compound & system & method & remark & vertical photoionization energy (electron release from charge +1) [eV] \\
\hline
baddeleyite-type HfO2 & H_i–H_i center, net spin 0 μB at charge +2 and 1 μB at charge +1 & hybrid DFT (HSE06) & one charge is never the lowest (negative U); the pair isn't bound at some charges; such energies were too low in their lab check & 1.37 \\